DFT results

When the gas-phase reaction SiH2I2 + NH3 → SiHI2(NH2) + H2 is calculated with CCSD(T)//PBE0-D3(BJ), the reaction enthalpy at 298 K is -51.6 kJ/mol. When the ligand redistribution TaF5(g) + Si2H6(g) → TaHF4(g) + SiH3SiH2F(g) is calculated with r²SCAN-D4//ωB97X-D3(BJ) (remark: not checked against measurements), the reaction enthalpy at 298 K is 64.2 kJ/mol. We ran PBE0-D3(BJ)//ωB97X-D3(BJ) on the gas-phase ligand exchange MoO2F2 + AlI3 → MoO2FI + AlFI2 (remark: not checked against measurements) and found that its reaction enthalpy at 298 K is -28.6 kJ/mol. When the gas-phase reaction Al(MeCp)Cl2 → AlHCl2 + cyclo[C(CH2)CHCHCHCH] is calculated with CCSD(T)//PBE0-D3(BJ) (remark: not checked against measurements), the reaction enthalpy at 298 K is 190.7 kJ/mol. We ran PBE0-D3(BJ)//ωB97X-D3(BJ) on the ligand redistribution CuCl(g) + AlI3(g) → CuI(g) + AlClI2(g) (remark: not checked against measurements) and found that its reaction enthalpy at 298 K is -51.4 kJ/mol. When the gas-phase reaction Al(iPr-amd)(CH3)2 → Al(CH3CH(CH3)NC(CH2)NCH(CH3)CH3)(CH3) + CH4 (iPr-amd: N,N'-diisopropylacetamidinate) is calculated with ωB97M(2)//PBE0-D3(BJ) (remark: not checked against measurements), the reaction enthalpy at 298 K is 138.8 kJ/mol. We ran PBE0-D3(BJ)//ωB97X-D3(BJ) on the gas-phase reaction MoCl5 + Si(CH3)(OSiH3)3 → Mo(CH3)Cl4 + SiCl(OSiH3)3 (second reactant: a molecular model of a methyl; surface modeled: a low-k organosilicate) (remark: not checked against measurements) and found that its reaction enthalpy at 298 K is -7.3 kJ/mol. When the gas-phase reaction Al(N(CH3)2)2(CH3O) → AlH(N(CH3)2)2 + HCHO is calculated with r²SCAN-D4//PBE0-D3(BJ) (remark: not checked against measurements), the reaction enthalpy at 298 K is 215.2 kJ/mol. We ran r²SCAN-D4//ωB97X-D3(BJ) on the gas-phase reaction SiCl(CH3)3 + cyclo[NHSiH2NHSiH2] → Si(CH3)3(cyclo[NSiH2NHSiH2]) + HCl (second reactant: a molecular model of a silazane ring of two Si; surface modeled: silicon nitride) (remark: not checked against measurements; a structure keeps a stray imaginary mode) and found that its reaction enthalpy at 298 K is 30.0 kJ/mol. When the gas-phase reaction CH3CH2OH + cyclo[OSiH2OSiH2OSiH2OSiH2] → CH3CH2OSiH2OSiH2OSiH2OSiH2OH (second reactant: a molecular model of a siloxane ring of four Si; surface modeled: silica) is calculated with ωB97M-V//ωB97X-D3(BJ) (remark: not checked against measurements), the reaction enthalpy at 298 K is -18.9 kJ/mol, the Gibbs energy of reaction at 100 °C and 1 bar is 39.7 kJ/mol, the Gibbs energy of reaction at 200 °C and 1 bar is 56.2 kJ/mol, the Gibbs energy of reaction at 300 °C and 1 bar is 72.7 kJ/mol and the Gibbs energy of reaction at 400 °C and 1 bar is 89.0 kJ/mol. When the gas-phase insertion SiCl4 + SiCl2 → Si2Cl6 is calculated with PW6B95-D3(BJ)//ωB97X-D3(BJ), the reaction enthalpy at 298 K is -140.8 kJ/mol. We ran PBE0-D3(BJ) on the gas-phase reaction CH3NCHC(CH2)OH → CH2NCHC(CH2)OH + H (remark: not checked against measurements) and found that its reaction enthalpy at 298 K is 332.2 kJ/mol and its reaction entropy at 298 K and 1 bar is 114 J/(mol K). We ran optB88-vdW//PBE0-D3(BJ) on the gas-phase reaction CH2CHCHCCH2 → CH2CHCCCH2 + H (remark: not checked against measurements) and found that its reaction enthalpy at 298 K is 346.7 kJ/mol. We ran ωB97M-V//PBE0-D3(BJ) on the gas-phase reaction AsH3 + NH3 → AsH2(NH2) + H2 (remark: not checked against measurements) and found that its reaction enthalpy at 298 K is 55.5 kJ/mol, its Gibbs energy of reaction at 298 K and 1 bar is 59 kJ/mol, its Gibbs energy of reaction at 500 K and 1 bar is 61 kJ/mol and its Gibbs energy of reaction at 700 K and 1 bar is 61 kJ/mol. We ran rev-vdW-DF2//PBE0-D3(BJ) on the gas-phase reaction Al(CH3CH(CH2)CH3)2I → Al(CH3CH(CH2)CH3)(CH3CHCH2)I + CH3 (remark: not checked against measurements) and found that its reaction enthalpy at 298 K is 304.9 kJ/mol. We ran CCSD(T)//PBE0-D3(BJ) on the gas-phase reaction CH3N(CH3)CH2CH2NCH2 → CH3N(CH3)CHCH2 + CH2NH (remark: not checked against measurements) and found that its reaction enthalpy at 298 K is 55.3 kJ/mol. We ran CCSD(T)//PBE0-D3(BJ) on the gas-phase reaction GeMe3(NEtMe) → GeHMe3 + MeN=CHMe (remark: not checked against measurements) and found that its reaction enthalpy at 298 K is 84.0 kJ/mol. We ran r²SCAN-D4//PBE0-D3(BJ) on the gas-phase reaction Ta(OtBu)5 + NH3 → Ta(NH2)(OtBu)4 + tBuOH (remark: not checked against measurements) and found that its reaction enthalpy at 298 K is 40.8 kJ/mol. We ran PW6B95-D3(BJ)//ωB97X-D3(BJ) on the gas-phase reaction Hf(CH3O)3Cp + cyclo[NHSiH2NHSiH2] → Hf(NHSiH2NHSiH2(cyclo[CHCHCHCHCH]))(CH3O)3 (second reactant: a molecular model of a silazane ring of two Si; surface modeled: silicon nitride) (remark: not checked against measurements; the new group bends back onto the metal, which a surface may not allow; a structure keeps a stray imaginary mode) and found that its reaction enthalpy at 298 K is -13.1 kJ/mol. We ran PBE0-D3(BJ) on the gas-phase reaction SnMe3(iBu) → SnHMe3 + Me2C=CH2 (remark: not checked against measurements) and found that its reaction enthalpy at 298 K is 96.2 kJ/mol and its reaction entropy at 298 K and 1 bar is 159 J/(mol K). We ran r²SCAN-D4//PBE0-D3(BJ) on the gas-phase reaction Rh(acac)3 + NH3 → Rh(NH2)(acac)2 + Hacac (acac: acetylacetonato) (remark: not checked against measurements) and found that its reaction enthalpy at 298 K is 152.4 kJ/mol. When the gas-phase protolysis Zn(C2H5)2 + HN(CH3)2 → Zn(N(CH3)2)(C2H5) + C2H6 is calculated with PW6B95-D3(BJ)//ωB97X-D3(BJ), the reaction enthalpy at 298 K is -43.2 kJ/mol. We ran r²SCAN-D4//ωB97X-D3(BJ) on VOCl3 + SiH4 → VH(SiH3O)Cl3 (addition, gas phase) (remark: not checked against measurements) and found that its reaction enthalpy at 298 K is 19.8 kJ/mol. When the gas-phase reaction Pt(MeCp)(CH3)3 → Pt(CH3)3 + MeCp is calculated with PBE0-D3(BJ) (remark: not checked against measurements), the reaction enthalpy at 298 K is 291.9 kJ/mol and the reaction entropy at 298 K and 1 bar is 223 J/(mol K). We ran r²SCAN+rVV10//PBE0-D3(BJ) on the gas-phase reaction NbH3Cp2 → NbHCp2 + H2 (remark: not checked against measurements) and found that its reaction enthalpy at 298 K is 90.4 kJ/mol. When the gas-phase reaction MoBr3 → MoBr2 + Br is calculated with CCSD(T)//PBE0-D3(BJ) (remark: not checked against measurements), the reaction enthalpy at 298 K is 319.7 kJ/mol. We ran r²SCAN-D4//ωB97X-D3(BJ) on the gas-phase reaction Si(CH3)3(OCH3) + Si(OH)3(Si(OH)3) → Si(CH3)3(Si(OH)3) + Si(OH)3(OCH3) (second reactant: a molecular model of an oxygen vacancy, which is an Si-Si bond; surface modeled: silica) (remark: not checked against measurements) and found that its reaction enthalpy at 298 K is -15.0 kJ/mol. We ran PW6B95-D3(BJ)//ωB97X-D3(BJ) on the gas-phase abstraction Pt(CH3)2(cod) + OH → Pt(CH2)(CH3)(cod) + H2O (cod: 1,5-cyclooctadiene) (remark: the same calculation in ωB97M-V missed its lab check on transition metals' reaction enthalpies) and found that its reaction enthalpy at 298 K is -85.7 kJ/mol. We ran CCSD(T)//PBE0-D3(BJ) on the gas-phase reaction SnH3(NiPr2) → SnH3(NHiPr) + propene (remark: not checked against measurements) and found that its reaction enthalpy at 298 K is 61.3 kJ/mol. We ran r²SCAN+rVV10//PBE0-D3(BJ) on the gas-phase reaction Al(CH3CH(CH2)CH3)2(Me-amd) → Al(CH3CH(CH2)CH3)(Me-amd)(CH3) + CH3CHCH2 (Me-amd: N,N'-dimethylacetamidinate) (remark: the same calculation in ωB97M-V missed its lab check) and found that its reaction enthalpy at 298 K is 81.6 kJ/mol. When the gas-phase reaction SiH2Cl2 → SiH2Cl + Cl is calculated with PBE0-D3(BJ) (remark: not checked against measurements), the reaction enthalpy at 298 K is 451.0 kJ/mol and the reaction entropy at 298 K and 1 bar is 140 J/(mol K). When the gas-phase reaction Ga(tBu)3 → GaH(tBu)2 + Me2C=CH2 is calculated with CCSD(T)//PBE0-D3(BJ) (remark: not checked against measurements), the reaction enthalpy at 298 K is 78.0 kJ/mol.